Simulation summary

Task: estimate the DFT (PBEsol) result for Ag2B2TeS2Se (#5) (under biaxial strain of +1.2% in the (001) plane).
Answer: volume 18.1 Å³/atom

Q: What does HSEsol give for Sn2Ge3S2Se3 (#160)?
A: The calculated band gap is 0.25 eV.

Q: What does HSE06 hybrid DFT give for Nb2CaSrN2O4 (#107)?
A: The calculated band gap is 3.40 eV.

Task: estimate the PET-OMat-S (machine-learned potential) result for Al6Co4NbTa (#139).
Answer: volume 13.3 Å³/atom

Task: estimate the DFT (PBEsol) result for ZnCuIrZr (#119) (remark: without LO-TO splitting).
Answer: highest zone-center phonon frequency 237 cm-1

Q: What does DFT (PBEsol) give for LaSc3S4 (Pm-3m) (-1.5% biaxial strain in the (001) plane)?
A: The calculated band gap is 0.00 eV.

Task: estimate the TASK result for Al3AgSc3Ge2 (#189).
Answer: calculated band gap 0.00 eV

Task: estimate the vdW-DF-cx result for Hf3NbC2N2 (P-6m2).
Answer: formation energy -1.24 eV/atom

Q: What does HSE06 hybrid DFT give for Cd2YPO6 (#148)?
A: The calculated smallest direct gap is 3.614 eV.

Q: What does DFT (PBEsol) give for Zn5CdS4Se2 (#156)?
A: The volume is 21.1 Å³/atom.

Task: estimate the DFT (PBEsol) result for LaInSi2 (P-3m1) (-1.5% biaxial strain in the (11-20) plane).
Answer: density of states within about 0.2 eV of the Fermi level 0.301 states/eV per atom, energy relative to the unstrained cell 4.120 meV/atom and mean in-plane stress, positive in tension -1.943 GPa

Q: What does PET-OMat-S (machine-learned potential) give for Ga2AlNSb2 (P3m1)?
A: The formation energy is 0.17 eV/atom.

Task: estimate the r2SCAN meta-GGA result for CdRb2F2Br2 (#139).
Answer: volume 25.5 Å³/atom

Q: What does DFT (PBEsol) give for MgCd4Se5 (#119) (lattice fixed to that of Cd4MgS5) (remark: doubtful)?
A: The mean electronic relative permittivity is 6.825 and the long-wavelength refractive index (mean over directions) is 2.612.

Task: estimate the r2SCAN meta-GGA result for Mo2Ge (P-3m1).
Answer: density of states within about 0.2 eV of the Fermi level 0.721 states/eV per atom, mean Fermi velocity 5.795 10⁵ m/s, Drude plasma energy (mean over directions) 7.250 eV, Drude plasma energy (in the basal plane) 6.848 eV, Drude plasma energy (along c) 7.994 eV and resistivity times mean free path, ρλ (mean over directions) 6.328 10⁻¹⁶ Ω m²

Q: What does rev-vdW-DF2 give for ZrHf2Sc9 (#71) (-2.25% uniaxial strain parallel to [010])?
A: The density of states within about 0.4 eV of the Fermi level is 1.573 states/eV per atom.